First-principles data

- (101̄0)-oriented D019 Ir₃W surface (space group P6₃/mmc), top layer 2 Ir, then WIr: r2SCAN perpendicular relaxation of the outermost iridium atoms away from the slab's central plane -0.12 Å
- (001)-oriented As₂S₃O₁₂ surface (space group P2₁/c), top layer O, then 2 O: r²SCAN+rVV10 perpendicular relaxation of the outermost oxygen atoms away from the slab's central plane -0.04 Å
- Ho5Mg24 (space group I-43m), (100) surface, ending in 2 Mg over 2 Ho: r2SCAN perpendicular relaxation of the outermost magnesium atoms away from the slab's central plane 0.03 Å
- orthorhombic Bi2Se3 (space group Pnma), (101) surface, ending in Se over Se: r²SCAN+rVV10 perpendicular relaxation of the outermost selenium atoms away from the slab's central plane -1.21 Å
- (110)-oriented NaCl-type yttrium(III) phosphide surface, top layer YP, then YP: r2SCAN perpendicular relaxation of the outermost yttrium atoms away from the slab's central plane -0.20 Å, perpendicular relaxation of the outermost phosphorus atoms away from the slab's central plane 0.03 Å
- (100)-oriented Al₄BaO₇ surface (space group Pnma), top layer 2 O, then BaAl₂O: r2SCAN perpendicular relaxation of the outermost oxygen atoms away from the slab's central plane 0.08 Å
- (0001)-oriented Ti₈C₅ surface (space group R3̄m), top layer half a layer of C, then 4 Ti: r2SCAN perpendicular relaxation of the outermost carbon atoms away from the slab's central plane -0.23 Å
- (0001)-oriented Ti₄C₃O surface (space group R3̄m), top layer half a layer of O, then Ti: r2SCAN perpendicular relaxation of the outermost oxygen atoms away from the slab's central plane -0.27 Å
- (111)-oriented AlBa₂SbO₆ surface (space group Fm3̄m), top layer half a layer of Al, then BaO₃: r2SCAN perpendicular relaxation of the outermost aluminum atoms away from the slab's central plane -0.73 Å
- (110)-oriented monoclinic MoY₂O₆ surface, top layer half a layer of O, then O, O, Mo, 2 O, Y, half a layer of O and Y: r2SCAN perpendicular relaxation of the outermost oxygen atoms away from the slab's central plane -0.07 Å
- (0001)-oriented 3R-silver nickel oxide surface, top layer half a layer of Ag, then O: r2SCAN perpendicular relaxation of the outermost silver atoms away from the slab's central plane -0.35 Å
- (110)-oriented rock salt yttrium monoselenide surface (space group Fm3̄m), top layer YSe, then YSe: r2SCAN perpendicular relaxation of the outermost yttrium atoms away from the slab's central plane -0.23 Å, perpendicular relaxation of the outermost selenium atoms away from the slab's central plane 0.12 Å
- (0001)-oriented LaSi₁₀ surface (space group P6₃/mmc), top layer LaSi₁₀, then LaSi₁₀: r2SCAN perpendicular relaxation of the outermost lanthanum atoms away from the slab's central plane -0.25 Å
- (010)-oriented Ru₂Y₇Te₂ surface (space group Imm2), top layer half a layer of YTe₂, then Y: r2SCAN perpendicular relaxation of the outermost yttrium atoms away from the slab's central plane -0.42 Å, perpendicular relaxation of the outermost tellurium atoms away from the slab's central plane 0.00 Å
- (110)-oriented Ru₂La₅ surface (space group C2/c), top layer La, then Ru: r2SCAN perpendicular relaxation of the outermost lanthanum atoms away from the slab's central plane -0.24 Å
- Zr6O (space group P-31m), (0001) surface, ending in half a plane of O over 3 Zr: r2SCAN perpendicular relaxation of the outermost oxygen atoms away from the slab's central plane -0.37 Å